Within r2SCAN+rVV10, LaY4Sb5 (Immm) is found to have a volume-normalized absorption cross section of a small nanosphere in water (400–700 nm) of 12 μm²/μm³ and a volume-normalized absorption cross section of a small nanosphere in water (700–1350 nm) of 4.6 μm²/μm³.
the Ca-Y-Cu compound CaY2Cu (P4/mmm, #123) was studied in DFT-r2SCAN, where its volume-normalized absorption cross section of a small nanosphere in water (400–700 nm) equals 37 μm²/μm³ and its volume-normalized absorption cross section of a small nanosphere in water (700–1350 nm) equals 7.5 μm²/μm³.
ScGa (P4/mmm) was studied in DFT-r2SCAN, where its volume-normalized absorption cross section of a small nanosphere in water (400–700 nm) equals 13 μm²/μm³ and its volume-normalized absorption cross section of a small nanosphere in water (700–1350 nm) equals 6.5 μm²/μm³.
Within DFT-r2SCAN, strontium indium oxide (Sr6In2O) (Fm-3m, #225) is found to have a volume-normalized absorption cross section of a small nanosphere in water (400–700 nm) of 31 μm²/μm³ and a volume-normalized absorption cross section of a small nanosphere in water (700–1350 nm) of 5.6 μm²/μm³.
the Sc-Pd-Zn-Al compound Sc4PdZnAl2 (R-3m, #166) was studied in DFT-r2SCAN, where its volume-normalized absorption cross section of a small nanosphere in water (400–700 nm) equals 18 μm²/μm³ and its volume-normalized absorption cross section of a small nanosphere in water (700–1350 nm) equals 6.9 μm²/μm³.
the Ba-Y-Zn compound BaYZn4 (P6/mmm, #191) was studied in DFT-r2SCAN, where its volume-normalized absorption cross section of a small nanosphere in water (400–700 nm) equals 22 μm²/μm³ and its volume-normalized absorption cross section of a small nanosphere in water (700–1350 nm) equals 5.8 μm²/μm³.
Within DFT-r2SCAN, the Yb-Pb compound YbPb (P4/mmm, #123) is found to have a volume-normalized absorption cross section of a small nanosphere in water (400–700 nm) of 22 μm²/μm³ and a volume-normalized absorption cross section of a small nanosphere in water (700–1350 nm) of 4.4 μm²/μm³.
the Ta-Rh-Pd compound TaRhPd6 (I4/mmm, #139) was studied in DFT-r2SCAN, where its volume-normalized absorption cross section of a small nanosphere in water (400–700 nm) equals 11 μm²/μm³ and its volume-normalized absorption cross section of a small nanosphere in water (700–1350 nm) equals 3.0 μm²/μm³.
Sr2IrO3 (Immm) was studied in DFT-r2SCAN, where its volume-normalized absorption cross section of a small nanosphere in water (400–700 nm) equals 26 μm²/μm³ and its volume-normalized absorption cross section of a small nanosphere in water (700–1350 nm) equals 2.0 μm²/μm³.
Within r2SCAN+rVV10, palladium titanium telluride (Pd2TiTe3) (P2_1/m, #11) is found to have a volume-normalized absorption cross section of a small nanosphere in water (400–700 nm) of 15 μm²/μm³ and a volume-normalized absorption cross section of a small nanosphere in water (700–1350 nm) of 7.8 μm²/μm³.
yttrium zinc carbide (Y2ZnC) (P6_3/mmc, #194) was studied in DFT-r2SCAN, where its volume-normalized absorption cross section of a small nanosphere in water (400–700 nm) equals 23 μm²/μm³ and its volume-normalized absorption cross section of a small nanosphere in water (700–1350 nm) equals 8.2 μm²/μm³.
Th3Al2 (P4/mbm) was studied in DFT-r2SCAN, where its volume-normalized absorption cross section of a small nanosphere in water (400–700 nm) equals 11 μm²/μm³ and its volume-normalized absorption cross section of a small nanosphere in water (700–1350 nm) equals 3.2 μm²/μm³.
Within DFT-r2SCAN, the Ca-Ir-Au compound Ca2IrAu (P4/mmm, #123) is found to have a volume-normalized absorption cross section of a small nanosphere in water (400–700 nm) of 26 μm²/μm³ and a volume-normalized absorption cross section of a small nanosphere in water (700–1350 nm) of 4.5 μm²/μm³.
Within DFT-r2SCAN, strontium silver phosphide (SrAgP) (P-6m2, #187) is found to have a volume-normalized absorption cross section of a small nanosphere in water (400–700 nm) of 7.5 μm²/μm³ and a volume-normalized absorption cross section of a small nanosphere in water (700–1350 nm) of 1.3 μm²/μm³.
Within DFT-r2SCAN, the Ta-Rh-Cu compound Ta3Rh4Cu (Pmma, #51) is found to have a volume-normalized absorption cross section of a small nanosphere in water (400–700 nm) of 11 μm²/μm³ and a volume-normalized absorption cross section of a small nanosphere in water (700–1350 nm) of 4.0 μm²/μm³.
the Pd-Cu-Au compound Pd2Cu5Au (I4/mmm, #139) was studied in DFT-r2SCAN, where its volume-normalized absorption cross section of a small nanosphere in water (400–700 nm) equals 21 μm²/μm³ and its volume-normalized absorption cross section of a small nanosphere in water (700–1350 nm) equals 4.8 μm²/μm³.
Within DFT-r2SCAN, Pt4Ca2Ge3Sb (P-4m2, #115) is found to have a volume-normalized absorption cross section of a small nanosphere in water (400–700 nm) of 28 μm²/μm³ and a volume-normalized absorption cross section of a small nanosphere in water (700–1350 nm) of 5.0 μm²/μm³.
Sr2In3Ge (Cm) was studied in DFT-r2SCAN, where its volume-normalized absorption cross section of a small nanosphere in water (400–700 nm) equals 12 μm²/μm³ and its volume-normalized absorption cross section of a small nanosphere in water (700–1350 nm) equals 4.7 μm²/μm³.
the Ba-Bi compound Ba2Bi3 (P4/mbm, #127) was studied in r2SCAN+rVV10, where its volume-normalized absorption cross section of a small nanosphere in water (400–700 nm) equals 16 μm²/μm³ and its volume-normalized absorption cross section of a small nanosphere in water (700–1350 nm) equals 5.1 μm²/μm³.
Within DFT-r2SCAN, La2Pt3Ga6 (P-62m) is found to have a volume-normalized absorption cross section of a small nanosphere in water (400–700 nm) of 21 μm²/μm³ and a volume-normalized absorption cross section of a small nanosphere in water (700–1350 nm) of 4.7 μm²/μm³.
the Y-Mg-Pd-Al compound YMgPd4Al2 (R-3m, #166) was studied in DFT-r2SCAN, where its volume-normalized absorption cross section of a small nanosphere in water (400–700 nm) equals 33 μm²/μm³ and its volume-normalized absorption cross section of a small nanosphere in water (700–1350 nm) equals 3.1 μm²/μm³.
Within DFT-r2SCAN, the Ca-Ru-Rh-Ga compound CaRuRh2Ga4 (R-3m, #166) is found to have a volume-normalized absorption cross section of a small nanosphere in water (400–700 nm) of 16 μm²/μm³ and a volume-normalized absorption cross section of a small nanosphere in water (700–1350 nm) of 5.1 μm²/μm³.
Within DFT-r2SCAN, Ca4ScAg5 (P4/mmm) is found to have a volume-normalized absorption cross section of a small nanosphere in water (400–700 nm) of 45 μm²/μm³ and a volume-normalized absorption cross section of a small nanosphere in water (700–1350 nm) of 7.4 μm²/μm³.
the Mg-Ag-Ga compound MgAg6Ga (P-1, #2) was studied in DFT-r2SCAN, where its volume-normalized absorption cross section of a small nanosphere in water (400–700 nm) equals 19 μm²/μm³ and its volume-normalized absorption cross section of a small nanosphere in water (700–1350 nm) equals 1.8 μm²/μm³.
the Y-Ni-Sn compound Y4NiSn8 (Pmm2, #25) was studied in DFT-r2SCAN, where its volume-normalized absorption cross section of a small nanosphere in water (400–700 nm) equals 15 μm²/μm³ and its volume-normalized absorption cross section of a small nanosphere in water (700–1350 nm) equals 5.6 μm²/μm³.
Within DFT-r2SCAN, lanthanum magnesium nickel arsenide (La2MgNi4As3) (P-4m2, #115) is found to have a volume-normalized absorption cross section of a small nanosphere in water (400–700 nm) of 18 μm²/μm³ and a volume-normalized absorption cross section of a small nanosphere in water (700–1350 nm) of 7.8 μm²/μm³.
Within DFT-r2SCAN, the Zr-Pd-Pt compound Zr2Pd4Pt (C2/m, #12) is found to have a volume-normalized absorption cross section of a small nanosphere in water (400–700 nm) of 10 μm²/μm³ and a volume-normalized absorption cross section of a small nanosphere in water (700–1350 nm) of 5.5 μm²/μm³.
calcium lanthanum platinum boride (CaLaPt8B2) (P6/mmm, #191) was studied in DFT-r2SCAN, where its volume-normalized absorption cross section of a small nanosphere in water (400–700 nm) equals 14 μm²/μm³ and its volume-normalized absorption cross section of a small nanosphere in water (700–1350 nm) equals 4.0 μm²/μm³.
Within DFT-r2SCAN, nickel phosphide (NiP4) (P2_1/c, #14) is found to have a volume-normalized absorption cross section of a small nanosphere in water (400–700 nm) of 11 μm²/μm³ and a volume-normalized absorption cross section of a small nanosphere in water (700–1350 nm) of 9.1 μm²/μm³.
the Ni-Cu-Zn compound NiCu5Zn (Cm, #8) was studied in DFT-r2SCAN, where its volume-normalized absorption cross section of a small nanosphere in water (400–700 nm) equals 21 μm²/μm³ and its volume-normalized absorption cross section of a small nanosphere in water (700–1350 nm) equals 4.1 μm²/μm³.
the Mg-Zn-Bi compound MgZnBi (C2/m, #12) was studied in r2SCAN+rVV10, where its volume-normalized absorption cross section of a small nanosphere in water (400–700 nm) equals 11 μm²/μm³ and its volume-normalized absorption cross section of a small nanosphere in water (700–1350 nm) equals 2.9 μm²/μm³.
the Ti-In compound TiIn2 (P4/mmm, #123) was studied in DFT-r2SCAN, where its volume-normalized absorption cross section of a small nanosphere in water (400–700 nm) equals 12 μm²/μm³ and its volume-normalized absorption cross section of a small nanosphere in water (700–1350 nm) equals 6.8 μm²/μm³.